Computed values

HSE06 hybrid DFT predicts that In2Al4As5Sb (P3m1) (at 8 GPa) has an average volume per atom of 23.3 Å^3/atom.